DFT results

| Crystal | Space group | Functional | Result |
|---|---|---|---|
| orthorhombic CrTeI | Pmmn, #59 | r²SCAN+rVV10 | single-layer total magnetization 3.02 μB per formula unit; monolayer thickness between outermost atomic centers 6.20 Å; d_interlayer (bulk) 8.44 Å; shortest interatomic distance between layers 4.08 Å |
| orthorhombic CaV₄O₁₀ | Pmm2, #25 | DFT (r2SCAN) | net magnetization 0.0 Bohr magnetons per atom |